## Ca₄AuSnN₂ in Amm2, (010) surface, film thickness 7.0 Å
optB88-vdW results
density of states within about 0.2 eV of the Fermi level: 0.423 states/eV per atom

## SrPtGa in P-6m2, (11-20) surface, 10.8 Å film
r2SCAN results
remark: doubtful
density of states within about 0.2 eV of the Fermi level: 0.450 states/eV per atom

## Fe₂PtAu in P4/mmm, (110) surface, film thickness 7.6 Å
rMS-RPBEl results
density of states within about 0.2 eV of the Fermi level: 0.670 states/eV per atom
spin polarisation near the Fermi level: -55.84 %
largest spin moment on one atom: 3.178 μB

## Zr₃Ga₇ in C2/m, (110) surface, film thickness 7.7 Å
r2SCAN results
density of states within about 0.2 eV of the Fermi level: 0.368 states/eV per atom

## Be4B in P4/nmm
HISS results
density of states within about 0.2 eV of the Fermi level: 0.072 states/eV per atom

## Pd8In in I4/mmm, (110) surface, 17.6 Å film
PBEsol results
density of states within about 0.2 eV of the Fermi level: 1.246 states/eV per atom

## Sc₂MoGa₅ in I4mm
r2SCAN results
density of states within about 0.2 eV of the Fermi level: 0.412 states/eV per atom

## PdZn₅ in Amm2, (010) surface, film thickness 7.0 Å
r2SCAN results
density of states within about 0.2 eV of the Fermi level: 0.314 states/eV per atom